Calculated properties

At the HSE06 hybrid DFT level, a thin film exposing the (101) face of Ca₄PtAu (t_film ≈ 12 Å, surface ∥ parent {111}_cubic, outermost Ca → Sr) shows a density of electronic states g(E) within roughly 0.2 eV on either side of the Fermi level of 0.262 states/eV per atom.